Q: What does r²SCAN+SOC give for C13H14Cl2N2Pb (space group P21/m)?
A: The energy separation of the spin-split valence bands is 0.00 meV, the valence-band spin-splitting strength αv is 0.00 eV Å, the conduction-band spin splitting Δc is 0.00 meV and the SOC-induced spin-splitting parameter α (conduction band) is 0.00 eV Å.

Task: estimate the r²SCAN+SOC result for LiO6Sr2Tc (space group P2_1/c).
Answer: energy separation of the spin-split valence bands 0.00 meV, valence-band spin-splitting strength αv 0.00 eV Å, conduction-band spin splitting Δc 0.00 meV and SOC-induced spin-splitting parameter α (conduction band) 0.00 eV Å

Q: What does r²SCAN+SOC give for I4InNaTl2 (space group P2/m)?
A: The energy separation of the spin-split valence bands is 0.00 meV, the valence-band spin-splitting strength αv is 0.00 eV Å, the conduction-band spin splitting Δc is 0.00 meV and the SOC-induced spin-splitting parameter α (conduction band) is 0.00 eV Å.

Q: What does r²SCAN+SOC give for C10H10N4O2 (space group C2/c)?
A: The energy separation of the spin-split valence bands is 0.00 meV, the valence-band spin-splitting strength αv is 0.00 eV Å, the conduction-band spin splitting Δc is 0.00 meV and the SOC-induced spin-splitting parameter α (conduction band) is 0.00 eV Å.